Simulation summary

1. Cs2MnBr6 (space group Fm-3m): GGA-PBEsol minimum optical phonon frequency ω_min at the Γ point (imaginary modes negative) 43.37 cm^-1
2. γ′-Ni3Al (space group Pm-3m), As substituting for Al, 1 in 8: PBEsol+DMFT largest paramagnetic-state d-shell local moment at long times 0.145 μB, largest instantaneous d-shell magnetic moment 1.000 μB
3. Ga3Al2P2Sb3 (space group R3m): vdW-DF2 mean density of states in a window of roughly ±0.2 eV centred on EF 0.034 states/eV per atom
4. Zr4RhGe (100) surface (space group I422), d_slab = 9.8 Å: r2SCAN+SOC (remark: doubtful: it includes the strain energy of another functional's geometry) specific surface energy 2.08 J/m²
5. bcc Cr (311) surface, d_slab = 5.5 Å: r²SCAN specific surface energy 3.96 J/m² [experiment: Cr (bcc, Im-3m): mean surface energy = 2.32 J/m² (value for 0 K)]
6. FeCo2NiB4 (space group Pm), Al atom occupying a B lattice site (site 3 of 4), on 1 of 16 sublattice sites: r2SCAN+rVV10 mean density of states in a window of roughly ±0.4 eV centred on EF 0.332 states/eV per atom
7. Ag4Al3 (space group Immm): GGA-PBEsol mean density of states in a window of roughly ±0.2 eV centred on EF 0.285 states/eV per atom
8. Ca3FeN3 (001) surface (space group Cmcm), d_slab = 12.4 Å: PET-OMat-S (machine-learned potential) specific surface energy 0.69 J/m²
9. Hf4CoBi2 (space group C2/c): GGA-PBEsol mean density of states in a window of roughly ±0.4 eV centred on EF 0.759 states/eV per atom
10. braggite PdPt3S4: LDA computed HOMO-LUMO energy gap ΔEHL 0.182 eV
11. Heusler TiCo2Ge (110) surface, d_slab = 6.1 Å: PBEsol+DMFT largest paramagnetic-state d-shell local moment at long times 0.253 μB, largest instantaneous d-shell magnetic moment 1.595 μB, quasiparticle mass renormalization 1.419
12. In6SSe8 (space group Cm), neutral In vacancy (site 2 of 6), supercell size: 45 atoms, reference: pure elements: rVV10 (remark: doubtful: the cells may differ in a second way, such as a distortion that only some of them made, so their differences needn't come from the stated change) formation energy E_f 2.90 eV